Task: estimate the r2SCAN result for Sm2Zn17 (R-3m).
Answer: density 7.88 g/cm³, energy above competing phases -9 meV/atom and states at Fermi level 0.20 per eV per atom